{"compound": "Y2S3", "space_group": "Pnma", "system": "Fe on Y's site, site 4c at 0.01 0.25 0.19, in the growth that favours it most", "method": "r²SCAN with HSE06 band edges", "formation energy with Fermi level at valence band top (charge +3) [eV]": 1.11, "formation energy with Fermi level at valence band top (charge +2) [eV]": 1.10, "formation energy with Fermi level at valence band top (charge +1) [eV]": 1.71, "formation energy with Fermi level at valence band top (charge 0) [eV]": 1.58, "formation energy with Fermi level at valence band top (charge -1) [eV]": 2.53, "formation energy with Fermi level at valence band top (charge -2) [eV]": 4.64}
{"compound": "rhombohedral KPrS₂ (101̄1)", "space_group": "R3̄m, rhombohedral", "system": "top layer a half-occupied layer of K, then S, from the bulk band edges", "method": "r²SCAN+rVV10", "remark": "4f levels left out", "electron affinity [eV]": 2.37}
{"compound": "rhombohedral CdGa₄P₄S", "space_group": "R3m, rhombohedral", "system": "substitutional indium on the cadmium site (In_Cd), growth conditions most conducive to defect formation", "method": "r²SCAN with HSE06 band edges", "remark": "further charges may be stable", "formation energy with Fermi level in mid gap [eV]": 0.26}
{"compound": "gray arsenic (011̄2)", "system": "top layer As, then As", "method": "r²SCAN+rVV10", "surface energy [J/m²]": 0.39}
{"compound": "orthorhombic Ta₂NbC₃ (001)", "space_group": "Immm, orthorhombic", "system": "top layer a half-occupied layer of NbC, then TaC", "method": "r²SCAN", "tensile surface stress averaged over directions [N/m]": 2.2}
{"compound": "tetragonal ordered Cd₀.₅Zn₀.₅Se", "space_group": "I4̄2d, tetragonal", "system": "selenium monovacancy (V_Se)", "method": "HSE", "remark": "further charges may be stable", "transition level above valence band (+2/0) [eV]": 1.12, "transition level below conduction band (+2/0) [eV]": 0.78}
{"compound": "tetragonal CuIn₃P₂Te₂", "space_group": "P4̄m2, tetragonal", "system": "hydrogen interstitial (Hᵢ), growth conditions most conducive to defect formation", "method": "r²SCAN+rVV10 with HSE06 band edges", "formation energy with Fermi level in mid gap [eV]": 1.71}
{"compound": "(GdₓLa₁₋ₓ)₂Sn₂O₇ (x = 0.875)", "space_group": "Fd3̄m, cubic", "system": "substitutionally disordered alloy", "method": "r²SCAN", "mean sizes of spin moments in atomic spheres (Gd) [μB]": 6.85}